Computed values

According to r2SCAN ΔSCF on r2SCAN+rVV10 geometries, a C atom (bonded to N and 2 C; one of 2 alike) of intact adsorbed benzotriazole on amorphous HfO2 with 6.7 OH per nm² (coverage 0.84 per nm²) (remark: its lab check passed, but had no case like this; one small patch, and a learned potential made the glass) has a core-level C 1s binding energy (from the vacuum level of the adsorbate-free surface, calibrated to one measured line) of 290.64 eV.
According to r2SCAN ΔSCF on r2SCAN+rVV10 geometries, a C atom (bonded to 3 H and Al; one of 2 alike) of intact adsorbed AlHMe2 on O-precovered Ru(0001) (0.25 ML, hcp sites, 2×2) (coverage 0.99 × 10¹⁴ cm⁻²) (remark: its lab check passed, but had no case like this; partly dissociated, with a bond stretched by over 18%; at best metastable, as a reacted form is lower) has a core-level C 1s binding energy (from the Fermi level, calibrated to one measured line) of 282.60 eV.
At the PBEsol ΔSCF on r2SCAN+rVV10 geometries level, a C atom (in C4H11N2, which has no bond to the surface; bonded to 3 H and C) of reacted N,N'-dimethylacetamidine (turned into C4H11N2 (with H from the slab, with no bond to the surface)) on α-cristobalite SiO₂(101) slab with single (Q3) silanols at a coverage of 4.9 nm⁻² (coverage 0.61 × 10¹⁴ cm⁻²) (remark: its lab check passed, but had no case like this; other products may be lower) shows a core-level C 1s binding energy (from the vacuum level of the adsorbate-free surface, calibrated to one measured line) of 291.55 eV.
According to PBEsol ΔSCF on r2SCAN+rVV10 geometries, a C atom (bonded to 3 H and Al; one of 2 alike) of intact adsorbed AlMe2Cl on OH-terminated amorphous Al₂O₃ (7.2 OH nm⁻²) (coverage 0.90 × 10¹⁴ cm⁻²) (remark: its lab check passed, but had no case like this; one small patch, and a learned potential made the glass; the surface is metastable, as it has a lower form; a bond of the surface opens) has a core-level C 1s binding energy (from the vacuum level of the adsorbate-free surface, calibrated to one measured line) of 288.52 eV.
According to r2SCAN ΔSCF on r2SCAN+rVV10 geometries, a C atom (in C4H10Ga; bonded to 2 H, C and Ga) of reacted GaEt3 (split into C4H10Ga (on Mo) and C2H5 (on Mo)) on bare Mo(110) slab (coverage 0.89 × 10¹⁴ cm⁻²) (remark: its lab check passed, but had no case like this; other products may be lower) has a core-level C 1s binding energy (from the Fermi level, calibrated to one measured line) of 283.70 eV.